Computed values

* L12 LaPd3 (Pm-3m), r2SCAN structure: PBEsol + Boltzmann transport with a constant mean free path (remark: the same calculation in r2SCAN missed its lab check) ordinary low-field Hall coefficient R<sub>H</sub> at 295 K (negative for electrons) 1.20 ×10⁻¹⁰ m³/C
* Na2Ca2Ta3O10 (I4/mmm), r2SCAN structure: r2SCAN+SOC + Boltzmann transport with a constant mean free path (remark: the same calculation in r2SCAN missed its lab check; the mean Hall coefficient's sign depends on the scattering that is assumed; may not be converged; so anisotropic that a polycrystal's value can lie far from the mean; numerically unsure, as it hardly conducts in one direction) ordinary Hall effect (OHE) coefficient in a weak a-axis magnetic field at 295 K (negative for electrons) -47.1 ×10⁻¹⁰ m³/C, low-field ordinary Hall coefficient R<sub>H</sub> at 295 K for B ∥ c -14.2 ×10⁻¹⁰ m³/C, ordinary R<sub>H</sub> at 295 K (low-field limit, directional average, negative if electron-like) -36.1 ×10⁻¹⁰ m³/C
* BNiTa (Cmcm, No. 63), r²SCAN meta-GGA geometry, axes labelled b, a, c from longest to shortest: LAK + Boltzmann transport with a constant relaxation time (remark: the same calculation in r2SCAN missed its lab check on Hall coefficients for a constant mean free path; a component's sign depends on the scattering that is assumed; so anisotropic that a polycrystal's value can lie far from the mean) ordinary Hall effect (OHE) coefficient in a weak a-axis magnetic field at 295 K (negative for electrons) 4.67 ×10⁻¹⁰ m³/C, ordinary R<sub>H</sub> (B ∥ b, B → 0, 295 K) -0.141 ×10⁻¹⁰ m³/C, low-field ordinary Hall coefficient R<sub>H</sub> at 295 K for B ∥ c 1.53 ×10⁻¹⁰ m³/C, ordinary R<sub>H</sub> at 295 K (low-field limit, directional average, negative if electron-like) 2.02 ×10⁻¹⁰ m³/C
* B<sub>4</sub>Os<sub>3</sub>Sc (Cmcm, No. 63), at the r2SCAN equilibrium geometry, lattice constants ordered a < c < b: r2SCAN + Boltzmann transport with a constant mean free path (remark: this method missed its lab check; the mean Hall coefficient's sign depends on the scattering that is assumed; so anisotropic that a polycrystal's value can lie far from the mean) ordinary Hall effect (OHE) coefficient in a weak a-axis magnetic field at 295 K (negative for electrons) 11.2 ×10⁻¹⁰ m³/C, ordinary R<sub>H</sub> (B ∥ b, B → 0, 295 K) 0.112 ×10⁻¹⁰ m³/C, low-field ordinary Hall coefficient R<sub>H</sub> at 295 K for B ∥ c 0.900 ×10⁻¹⁰ m³/C, ordinary R<sub>H</sub> at 295 K (low-field limit, directional average, negative if electron-like) 4.06 ×10⁻¹⁰ m³/C
* γ''-NbNi<sub>3</sub> (I4/mmm, No. 139), crystal structure from r2SCAN: PBEsol + Boltzmann transport with a constant mean free path (remark: the same calculation in r2SCAN missed its lab check) ordinary Hall effect (OHE) coefficient in a weak a-axis magnetic field at 295 K (negative for electrons) 0.998 ×10⁻¹⁰ m³/C, low-field ordinary Hall coefficient R<sub>H</sub> at 295 K for B ∥ c 0.737 ×10⁻¹⁰ m³/C, ordinary R<sub>H</sub> at 295 K (low-field limit, directional average, negative if electron-like) 0.911 ×10⁻¹⁰ m³/C
* La<sub>2</sub>Ni<sub>3</sub> (Cmce, No. 64), at the r2SCAN equilibrium geometry, lattice constants ordered a < c < b: r2SCAN+SOC + Boltzmann transport with a constant relaxation time (remark: the same calculation in r2SCAN missed its lab check on Hall coefficients for a constant mean free path; the mean Hall coefficient's sign depends on the scattering that is assumed) ordinary Hall effect (OHE) coefficient in a weak a-axis magnetic field at 295 K (negative for electrons) 1.55 ×10⁻¹⁰ m³/C, ordinary R<sub>H</sub> (B ∥ b, B → 0, 295 K) 4.39 ×10⁻¹⁰ m³/C, low-field ordinary Hall coefficient R<sub>H</sub> at 295 K for B ∥ c -1.10 ×10⁻¹⁰ m³/C, ordinary R<sub>H</sub> at 295 K (low-field limit, directional average, negative if electron-like) 1.61 ×10⁻¹⁰ m³/C
* BePd<sub>2</sub> (I4/mmm, No. 139), crystal structure from r2SCAN: r2SCAN+SOC + Boltzmann transport with a constant relaxation time (remark: the same calculation in r2SCAN missed its lab check on Hall coefficients for a constant mean free path; a component's sign depends on the scattering that is assumed) ordinary Hall effect (OHE) coefficient in a weak a-axis magnetic field at 295 K (negative for electrons) -0.723 ×10⁻¹⁰ m³/C, low-field ordinary Hall coefficient R<sub>H</sub> at 295 K for B ∥ c -0.099 ×10⁻¹⁰ m³/C, ordinary R<sub>H</sub> at 295 K (low-field limit, directional average, negative if electron-like) -0.515 ×10⁻¹⁰ m³/C
* GaPt<sub>3</sub> (P4/mbm, No. 127), crystal structure from r2SCAN: LAK + Boltzmann transport with a constant mean free path (remark: the same calculation in r2SCAN missed its lab check; the mean Hall coefficient's sign depends on the scattering that is assumed) ordinary Hall effect (OHE) coefficient in a weak a-axis magnetic field at 295 K (negative for electrons) -2.07 ×10⁻¹⁰ m³/C, low-field ordinary Hall coefficient R<sub>H</sub> at 295 K for B ∥ c 0.205 ×10⁻¹⁰ m³/C, ordinary R<sub>H</sub> at 295 K (low-field limit, directional average, negative if electron-like) -1.31 ×10⁻¹⁰ m³/C
* CPbTi<sub>2</sub> MAX phase, crystal structure from r2SCAN: LAK + Boltzmann transport with a constant mean free path (remark: the same calculation in r2SCAN missed its lab check; so anisotropic that a polycrystal's value can lie far from the mean) ordinary Hall effect (OHE) coefficient in a weak a-axis magnetic field at 295 K (negative for electrons) -2.49 ×10⁻¹⁰ m³/C, low-field ordinary Hall coefficient R<sub>H</sub> at 295 K for B ∥ c -1.99 ×10⁻¹⁰ m³/C, ordinary R<sub>H</sub> at 295 K (low-field limit, directional average, negative if electron-like) -2.32 ×10⁻¹⁰ m³/C
* CInTi<sub>2</sub> MAX phase, crystal structure from r2SCAN: r2SCAN + Boltzmann transport with a constant relaxation time (remark: this method missed its lab check on Hall coefficients for a constant mean free path; the mean Hall coefficient's sign depends on the scattering that is assumed; so anisotropic that a polycrystal's value can lie far from the mean) ordinary Hall effect (OHE) coefficient in a weak a-axis magnetic field at 295 K (negative for electrons) -7.67 ×10⁻¹⁰ m³/C, low-field ordinary Hall coefficient R<sub>H</sub> at 295 K for B ∥ c 1.19 ×10⁻¹⁰ m³/C, ordinary R<sub>H</sub> at 295 K (low-field limit, directional average, negative if electron-like) -4.71 ×10⁻¹⁰ m³/C
* Ag<sub>2</sub>LaSi<sub>2</sub> (I4/mmm, No. 139), crystal structure from r2SCAN: LAK + Boltzmann transport with a constant relaxation time (remark: the same calculation in r2SCAN missed its lab check on Hall coefficients for a constant mean free path) ordinary Hall effect (OHE) coefficient in a weak a-axis magnetic field at 295 K (negative for electrons) 2.26 ×10⁻¹⁰ m³/C, low-field ordinary Hall coefficient R<sub>H</sub> at 295 K for B ∥ c -0.158 ×10⁻¹⁰ m³/C, ordinary R<sub>H</sub> at 295 K (low-field limit, directional average, negative if electron-like) 1.45 ×10⁻¹⁰ m³/C
* Al<sub>4</sub>Ba<sub>7</sub>Ge<sub>9</sub> (Fmm2, No. 42), r²SCAN meta-GGA geometry, axes labelled b, a, c from longest to shortest: PBEsol + Boltzmann transport with a constant relaxation time (remark: the same calculation in r2SCAN missed its lab check on Hall coefficients for a constant mean free path; so anisotropic that a polycrystal's value can lie far from the mean) ordinary Hall effect (OHE) coefficient in a weak a-axis magnetic field at 295 K (negative for electrons) -5.64 ×10⁻¹⁰ m³/C, ordinary R<sub>H</sub> (B ∥ b, B → 0, 295 K) -4.49 ×10⁻¹⁰ m³/C, low-field ordinary Hall coefficient R<sub>H</sub> at 295 K for B ∥ c -23.8 ×10⁻¹⁰ m³/C, ordinary R<sub>H</sub> at 295 K (low-field limit, directional average, negative if electron-like) -11.3 ×10⁻¹⁰ m³/C
* WC-type NTa: PBEsol + Boltzmann transport with electron-phonon scattering (remark: the same calculation in r2SCAN missed its lab check on Hall coefficients for a constant mean free path; its Fermi surface is small, so slight doping could change this greatly) ordinary Hall effect (OHE) coefficient in a weak a-axis magnetic field at 295 K (negative for electrons) 345 ×10⁻¹⁰ m³/C, low-field ordinary Hall coefficient R<sub>H</sub> at 295 K for B ∥ c 301 ×10⁻¹⁰ m³/C, ordinary R<sub>H</sub> at 295 K (low-field limit, directional average, negative if electron-like) 330 ×10⁻¹⁰ m³/C, μ<sub>Hall</sub> (295 K, e-ph scattering only, from direction-averaged quantities) 1300 cm²/Vs
* CdHg<sub>2</sub> (I4/mmm, No. 139), crystal structure from r2SCAN: HSE06 + Boltzmann transport with a constant relaxation time (remark: the same calculation in r2SCAN missed its lab check on Hall coefficients for a constant mean free path; the lattice has imaginary phonons at 295 K in one or more functionals; the mean Hall coefficient's sign depends on the scattering that is assumed) ordinary Hall effect (OHE) coefficient in a weak a-axis magnetic field at 295 K (negative for electrons) -0.287 ×10⁻¹⁰ m³/C, low-field ordinary Hall coefficient R<sub>H</sub> at 295 K for B ∥ c -0.051 ×10⁻¹⁰ m³/C, ordinary R<sub>H</sub> at 295 K (low-field limit, directional average, negative if electron-like) -0.208 ×10⁻¹⁰ m³/C
* AsPdSe (P2<sub>1</sub>3, No. 198), crystal structure from r2SCAN: HSE06 + Boltzmann transport with a constant mean free path (remark: the same calculation in r2SCAN missed its lab check; the mean Hall coefficient's sign depends on the scattering that is assumed) ordinary low-field Hall coefficient R<sub>H</sub> at 295 K (negative for electrons) 3.58 ×10⁻¹⁰ m³/C
* Chevrel phase LiMo<sub>6</sub>Se<sub>8</sub> (R-3, No. 148), crystal structure from r2SCAN: r2SCAN+SOC + Boltzmann transport with a constant relaxation time (remark: the same calculation in r2SCAN missed its lab check on Hall coefficients for a constant mean free path; the mean Hall coefficient's sign depends on the scattering that is assumed) ordinary Hall effect (OHE) coefficient in a weak a-axis magnetic field at 295 K (negative for electrons) -0.686 ×10⁻¹⁰ m³/C, low-field ordinary Hall coefficient R<sub>H</sub> at 295 K for B ∥ c -0.796 ×10⁻¹⁰ m³/C, ordinary R<sub>H</sub> at 295 K (low-field limit, directional average, negative if electron-like) -0.722 ×10⁻¹⁰ m³/C
* Rh<sub>2</sub>Si<sub>2</sub>Y (I4/mmm, No. 139), crystal structure from r2SCAN: LAK + Boltzmann transport with a constant relaxation time (remark: the same calculation in r2SCAN missed its lab check on Hall coefficients for a constant mean free path) ordinary Hall effect (OHE) coefficient in a weak a-axis magnetic field at 295 K (negative for electrons) 6.88 ×10⁻¹⁰ m³/C, low-field ordinary Hall coefficient R<sub>H</sub> at 295 K for B ∥ c 6.83 ×10⁻¹⁰ m³/C, ordinary R<sub>H</sub> at 295 K (low-field limit, directional average, negative if electron-like) 6.86 ×10⁻¹⁰ m³/C
* CaCd<sub>2</sub> (P6<sub>3</sub>/mmc, No. 194), crystal structure from r2SCAN: PBEsol + Boltzmann transport with a constant relaxation time (remark: the same calculation in r2SCAN missed its lab check on Hall coefficients for a constant mean free path) ordinary Hall effect (OHE) coefficient in a weak a-axis magnetic field at 295 K (negative for electrons) 5.02 ×10⁻¹⁰ m³/C, low-field ordinary Hall coefficient R<sub>H</sub> at 295 K for B ∥ c 2.33 ×10⁻¹⁰ m³/C, ordinary R<sub>H</sub> at 295 K (low-field limit, directional average, negative if electron-like) 4.13 ×10⁻¹⁰ m³/C
* S<sub>2</sub>SnTa (P6<sub>3</sub>/mmc, No. 194), crystal structure from r2SCAN: r2SCAN + Boltzmann transport with a constant relaxation time (remark: this method missed its lab check on Hall coefficients for a constant mean free path; may not be converged; so anisotropic that a polycrystal's value can lie far from the mean) ordinary Hall effect (OHE) coefficient in a weak a-axis magnetic field at 295 K (negative for electrons) 2.33 ×10⁻¹⁰ m³/C, low-field ordinary Hall coefficient R<sub>H</sub> at 295 K for B ∥ c 0.043 ×10⁻¹⁰ m³/C, ordinary R<sub>H</sub> at 295 K (low-field limit, directional average, negative if electron-like) 1.57 ×10⁻¹⁰ m³/C
* HfP<sub>2</sub> (Pnma, No. 62), r2SCAN cell and atomic positions, with c > a > b: PBEsol + Boltzmann transport with a constant relaxation time (remark: the same calculation in r2SCAN missed its lab check on Hall coefficients for a constant mean free path; the mean Hall coefficient's sign depends on the scattering that is assumed; so anisotropic that a polycrystal's value can lie far from the mean) ordinary Hall effect (OHE) coefficient in a weak a-axis magnetic field at 295 K (negative for electrons) 29.5 ×10⁻¹⁰ m³/C, ordinary R<sub>H</sub> (B ∥ b, B → 0, 295 K) -38.0 ×10⁻¹⁰ m³/C, low-field ordinary Hall coefficient R<sub>H</sub> at 295 K for B ∥ c 0.550 ×10⁻¹⁰ m³/C, ordinary R<sub>H</sub> at 295 K (low-field limit, directional average, negative if electron-like) -2.65 ×10⁻¹⁰ m³/C
* LuPt (Pnma, No. 62), r²SCAN geometry, b < c < a setting: LAK + Boltzmann transport with a constant relaxation time (remark: the same calculation in r2SCAN missed its lab check on Hall coefficients for a constant mean free path; a component's sign depends on the scattering that is assumed) ordinary Hall effect (OHE) coefficient in a weak a-axis magnetic field at 295 K (negative for electrons) 0.564 ×10⁻¹⁰ m³/C, ordinary R<sub>H</sub> (B ∥ b, B → 0, 295 K) 0.668 ×10⁻¹⁰ m³/C, low-field ordinary Hall coefficient R<sub>H</sub> at 295 K for B ∥ c 1.80 ×10⁻¹⁰ m³/C, ordinary R<sub>H</sub> at 295 K (low-field limit, directional average, negative if electron-like) 1.01 ×10⁻¹⁰ m³/C
* LiMg<sub>2</sub>Tl (Fm-3m, No. 225), crystal structure from r2SCAN: LAK + Boltzmann transport with a constant relaxation time (remark: the same calculation in r2SCAN missed its lab check on Hall coefficients for a constant mean free path; the lattice has imaginary phonons at 295 K in one or more functionals) ordinary low-field Hall coefficient R<sub>H</sub> at 295 K (negative for electrons) 7.54 ×10⁻¹⁰ m³/C
* CaMgPd (Pnma, No. 62), r2SCAN cell and atomic positions, with c > a > b: r2SCAN + Boltzmann transport with a constant relaxation time (remark: this method missed its lab check on Hall coefficients for a constant mean free path) ordinary Hall effect (OHE) coefficient in a weak a-axis magnetic field at 295 K (negative for electrons) -1.94 ×10⁻¹⁰ m³/C, ordinary R<sub>H</sub> (B ∥ b, B → 0, 295 K) 0.381 ×10⁻¹⁰ m³/C, low-field ordinary Hall coefficient R<sub>H</sub> at 295 K for B ∥ c -0.860 ×10⁻¹⁰ m³/C, ordinary R<sub>H</sub> at 295 K (low-field limit, directional average, negative if electron-like) -0.806 ×10⁻¹⁰ m³/C
* GaLaPt (Pnma, No. 62), r2SCAN cell and atomic positions, with c > a > b: LAK + Boltzmann transport with a constant mean free path (remark: the same calculation in r2SCAN missed its lab check; the mean Hall coefficient's sign depends on the scattering that is assumed) ordinary Hall effect (OHE) coefficient in a weak a-axis magnetic field at 295 K (negative for electrons) -0.448 ×10⁻¹⁰ m³/C, ordinary R<sub>H</sub> (B ∥ b, B → 0, 295 K) -3.72 ×10⁻¹⁰ m³/C, low-field ordinary Hall coefficient R<sub>H</sub> at 295 K for B ∥ c -2.10 ×10⁻¹⁰ m³/C, ordinary R<sub>H</sub> at 295 K (low-field limit, directional average, negative if electron-like) -2.09 ×10⁻¹⁰ m³/C